Compound, Case, Theory, Remark, Result
"polar orthorhombic Pca21 phase of HfO2 in which aluminum replaces 12.5% of the cations, filling consecutive cation planes normal to c one at a time, and 3.12% of the oxygen atoms are removed for charge balance", "stress-free, Hf28Al4O62 cell, single domain, axis 1 the long one and 3 along the polarization as counted from fluorite", r²SCAN, "not checked against measurements; uncertain, as one strain is very soft", d33 -1.7 pm/V; d31 -8.3 pm/V; d32 -0.5 pm/V; d15 -13.1 pm/V; d24 14.4 pm/V
polar orthorhombic (Pca21) HfO2 with Fe on 6.25% of the cation sites and compensating vacancies on 1.56% of the O sites, "stress-free, one quasi-random Hf30Fe2O63 cell, single domain, axis 1 the long one and 3 along the polarization as counted from fluorite", HSE06, not checked against measurements, "d33 -2.1 pm/V; d31 -6.4 pm/V; d32 -1.7 pm/V; d15 -5.2 pm/V; d24 5.6 pm/V; effective piezoelectric coefficient d33,f of a clamped film along c -3.90 pm/V"
cation-deficient wurtzite Zn0.67Mg0.33O with 4.17% of cation sites vacant to compensate Al on 8.33% of cation sites, "stress-free, one quasi-random Zn26Mg16Al4O48 cell, single domain", LDA, the same calculation in r2SCAN+rVV10 missed its lab check, "d33 25.4 pm/V; d31 -10.3 pm/V; d15 -11.5 pm/V; effective piezoelectric coefficient d33,f of a clamped film along c 11.48 pm/V"
wurtzite Al0.67Sc0.33N with Zn on 18.8% of the cation sites and compensating vacancies on 6.25% of the N sites, "stress-free, one quasi-random Al23Sc16Zn9N45 cell, single domain", r²SCAN, the same calculation in r2SCAN+rVV10 missed its lab check, "d33 27.3 pm/V; d31 -9.3 pm/V; d15 -1.9 pm/V; effective piezoelectric coefficient d33,f of a clamped film along c 14.48 pm/V"
lutetium-doped wurtzite Ga0.75Sc0.25N (16.7% of cation sites), "stress-free, one quasi-random Ga28Sc12Lu8N48 cell, single domain", HSE06, the same calculation in r2SCAN+rVV10 missed its lab check, "d33 22.1 pm/V; d31 -8.2 pm/V; d15 -2.9 pm/V; effective piezoelectric coefficient d33,f of a clamped film along c 11.50 pm/V"
"ZrO2 (polar orthorhombic, No. 29) doped with Lu and Ta on 3.12% and 3.12% of the cation sites respectively", "stress-free, one quasi-random Zr30LuTaO64 cell, single domain, axis 1 the long one and 3 along the polarization as counted from fluorite", PBEsol, not checked against measurements, "d33 -2.5 pm/V; d31 -2.6 pm/V; d32 -2.9 pm/V; d15 -3.1 pm/V; d24 9.6 pm/V; effective piezoelectric coefficient d33,f of a clamped film along c -4.28 pm/V"
"wurtzite AlN doped with 41.7% Sc on the cation sites, with the dopants aligned in continuous columns along the c axis", "stress-free, Al28Sc20N48 cell, single domain", HSE06, -, "d33 34.5 pm/V; d31 -11.9 pm/V; d15 -1.9 pm/V; effective piezoelectric coefficient d33,f of a clamped film along c 16.56 pm/V"
"polar orthorhombic (Pca21) ZrO2 with Y on 6.25% of the cation sites, compensating vacancies on 1.56% of the O sites and uncompensated vacancies on 1.56% of the O sites", "stress-free, one quasi-random Zr30Y2O62 cell, single domain, axis 1 the long one and 3 along the polarization as counted from fluorite", HSE06, not checked against measurements, "d33 -1.8 pm/V; d31 -2.1 pm/V; d32 -2.3 pm/V; d15 -2.5 pm/V; d24 8.3 pm/V; effective piezoelectric coefficient d33,f of a clamped film along c -3.17 pm/V"
beryllium-doped wurtzite ZnO (4.17% of cation sites), "stress-free, one quasi-random Zn46Be2O48 cell, single domain", PBEsol, the same calculation in r2SCAN+rVV10 missed its lab check, "d33 11.0 pm/V; d31 -5.6 pm/V; d15 -12.9 pm/V; effective piezoelectric coefficient d33,f of a clamped film along c 5.48 pm/V"
Nd-doped polar orthorhombic ZrO2 (Pca2₁) with Nd on 6.25% of cation sites and charge-compensating vacancies on 1.56% of O sites, "stress-free, one quasi-random Zr30Nd2O63 cell, single domain, axis 1 the long one and 3 along the polarization as counted from fluorite", r²SCAN+rVV10, not checked against measurements, "d33 -3.2 pm/V; d31 -2.0 pm/V; d32 -3.6 pm/V; d15 -3.2 pm/V; d24 8.6 pm/V; effective piezoelectric coefficient d33,f of a clamped film along c -4.98 pm/V"
wurtzite GaN with In on 33.3% of the cation sites, "stress-free, one quasi-random Ga32In16N48 cell, single domain", r²SCAN+rVV10, this method missed its lab check, "d33 4.3 pm/V; d31 -2.2 pm/V; d15 -4.8 pm/V; effective piezoelectric coefficient d33,f of a clamped film along c 2.99 pm/V"
"Gd/F co-substituted polar orthorhombic ZrO2, Gd at 3.12% of the cation sublattice and F at 1.56% of the anion sublattice", "stress-free, one quasi-random Zr31GdO63F cell, single domain, axis 1 the long one and 3 along the polarization as counted from fluorite", r²SCAN, not checked against measurements, "d33 -1.9 pm/V; d31 -3.8 pm/V; d32 -2.9 pm/V; d15 -3.8 pm/V; d24 8.7 pm/V; effective piezoelectric coefficient d33,f of a clamped film along c -3.94 pm/V"